{"formula": "alpha-quartz SiO2", "sg": "P3221", "case": "B on Si's site next to B on Si's site, charge -1, spin 1/2, about C1 symmetry, nucleus: O with 1 B at 1.43 Å and 1 Si at 1.59 Å, 2.39 Å from the atom with the most spin", "xc": "HSE06", "spin-up minus spin-down p occupation in the atom's PAW sphere [electrons]": 0.050}
{"formula": "AlP", "sg": "F-43m", "case": "intrinsic stacking fault on (111)", "xc": "PBEsol on r2SCAN geometries", "electron potential-energy step across the fault, towards the cation face [eV]": 0.065}
{"formula": "reaction Rh(C2H5)(PF3)2* + H* → Rh(PF3)2* + C2H6* on the Rh(111) surface", "xc": "RPBE//rev-vdW-DF2", "remark": "this method puts whole depositions too far uphill", "ΔrE for separately adsorbed species [eV]": -0.44}
{"formula": "the reaction SiCl2* → SiCl* + Cl* on Co/Si-terminated CoSi(100) precovered with 10.2 O per nm²", "case": "1.17 nm² cell", "xc": "rev-vdW-DF2", "remark": "this method missed its lab check on clean surfaces' barriers; the surface itself rearranges; the layer rearranges into a lower form than its reference; an adsorbed state may be short-lived; the layer has a lower arrangement that the search missed; the saddle has no imaginary mode on a rigid slab; may include a further rebuilding of the surface", "reverse activation energy relative to the separately adsorbed products [eV]": 0.72}